Computed values

KNbS2 (space group P6_3/mmc) by r2SCAN -> mass density 4.06 g/cc, E_hull (compound itself excluded from the hull) -9 meV atom⁻¹, energy of cohesion 4.70 eV per atom